{"formula": "isolated O⁰–As⁰ atom pair", "case": "lowest potential curve found, separated-atom asymptote set to zero", "xc": "scalar-relativistic LDA", "remark": "not checked against measurements", "potential energy of interaction with the atoms 0.45 Å apart [eV]": 728.0, "potential energy of interaction with the atoms 0.5 Å apart [eV]": 531.0, "potential energy of interaction with the atoms 0.6 Å apart [eV]": 300.3, "potential energy of interaction with the atoms 0.7 Å apart [eV]": 179.3, "potential energy of interaction with the atoms 0.8 Å apart [eV]": 106.6, "potential energy of interaction with the atoms 0.9 Å apart [eV]": 59.80}